Task: estimate the DFT (PBEsol) result for a film with its surfaces parallel to the (100) planes of Na3H2I (slab thickness of about 9 Å, indexed in the ordered cell, Na atoms nearest the surface replaced with Rb).
Answer: height between the outermost atoms 7.813 Å and distance from a replaced site to the nearest atom of the rest of the film 2.694 Å